compound; space group; system; method; remark; result
TaNi2; Cmmm; on the lattice of TaRh2; HSE06; -; calculated band gap Eg 0.0 eV
Lu2TeS; R3m; -; PET-MAD-S 1.6 (machine-learned potential); -; "single-crystal elastic constant C44 68.08 GPa; Poisson's ratio νH in the Hill approximation 0.245; polycrystalline longitudinal sound velocity 4.071 km s⁻¹; speed of sound (shear waves, polycrystal) 2.366 km s⁻¹; θD from the mean sound velocity 274.5 K"
LaSc4; I4/mmm; uniaxial strain ε = +2.4% along [001]; PBEsol; -; volume 26 Å3/atom
Sc2SbBi; P6_3/mmc; under 4 GPa pressure; PBEsol; -; DOS within ~0.2 eV of EF 0.241 states/eV per atom
ZrTiTa2Nb4Ge4; I4mm; -; PET-OMAD-S (machine-learned potential); -; "highest Γ-point phonon frequency of the simulation cell 295.3 cm⁻¹; alloy formation enthalpy from the P4mm parent compounds TiTaNb2Ge2 and ZrTaNb2Ge2 5.250 meV/atom"
EuAgSeF; P4/nmm; -; PBEsol; -; lowest zone-centre optic mode frequency (negative when imaginary) 48.19 cm⁻¹
CdHg5Se2Te4; Cm; -; r²SCAN; without LO-TO splitting; top zone-centre optical mode 161 cm⁻¹
Sn3As2P; C2/m; -; SCAN+rVV10; -; calculated band gap Eg 0.2 eV